Calculated properties

With r²SCAN, we obtain for Ba3EuIr2O9 [C2/c] a first-neighbor distance r(Ir–O) of 1.94 angstrom, a first-neighbor distance r(Eu–O) of 2.25 angstrom and a first-neighbor distance r(Ba–O) of 2.82 angstrom.

With r²SCAN, we obtain for CuRh9Fe2 [P4/mmm] a first-neighbor distance r(Fe–Rh) of 2.66 angstrom, a first-neighbor distance r(Rh–Cu) of 2.67 angstrom and a closest Rh–Rh contact distance of 2.67 angstrom.